Simulation summary

PBEsol ΔSCF on r2SCAN+rVV10 geometries run on β-Si3N4(0001) with 6.0 NH2 and 6.0 NH per nm², Si atom (in C2H7NSi; bonded to H and N, and to 2 N of the surface) of the adsorbed product of the step N-H* + N-SiH(NMe2)2* → (N)2SiH(NMe2)* + HNMe2 (earlier: SiH(NMe2)3 binds at N-H and loses NMe2 as HNMe2), coverage 0.67 per nm² (remark: its lab check passed, but had no case like this; the product may have lower forms) finished: EB(Si 2p3/2) (adsorbate-free surface E_vac = 0, calibrated to one experimental line) = 104.73 eV, silicon 2p3/2 core-electron binding energy shift (ΔCEBE) from the same level in the substrate = 0.18 eV
harmonic transition-state theory on rev-vdW-DF2 run on Ru(PF2)2(PF3)(ads) → Ru(PF2)(PF3)(ads) + PF2(ads) on Ru(0001) (remark: this method missed its lab check on barriers) finished: log10 of the site-normalized backward rate constant in s⁻¹ at unit coverages, 300 °C = 7.9